When PaHSBr (No. 160) is calculated with HSE06, the calculated band gap is 2.10 eV.
We ran r²SCAN+rVV10 shifted to the HSE06 gap on AcAgS2 (P-421m) and found that its calculated onset above band gap is 0.58 eV, its onset of direct absorption at 10 per μm is 3.66 eV, its direct absorption at 589 nm is 0.00 per μm and its efficiency of an ideal solar cell 0.5 μm thick by direct absorption is 5.4 %.